First-principles data

nickel ad-atom on a free-standing InSe sheet one layer thick | rev-vdW-DF2 (remark: such values missed their lab check) | transition level above valence band (+2/+1): -1.13 eV | transition level below conduction band (+2/+1): 2.59 eV | transition level relative to the vacuum level (+2/+1): -7.28 eV